Within PBE, Sr2TiRuO6 (I4/m) (-3.6% biaxial strain in the (100) plane) is found to have a spin polarisation near the Fermi level of -58.17 %, a largest single-site spin moment (m_max) of 1.338 μB and an average in-plane normal stress (+ tensile, − compressive) of -13.16 GPa.
TiVO4 (Pc, monoclinic) was studied in r²SCAN, where its spin polarisation near the Fermi level equals 99.39 % and its largest single-site spin moment (m_max) equals 1.012 μB.
MnPtNi6 (Fm-3m, cubic) was studied in PBEsol (remark: doubtful), where its spin polarisation near the Fermi level equals -46.40 %.
KCuVN2 (P-4m2, tetragonal) ((001) in-plane biaxial strain of -1%) was studied in LDA (remark: doubtful), where its spin polarisation near the Fermi level equals -4.92 % and its largest single-site spin moment (m_max) equals 0.137 μB.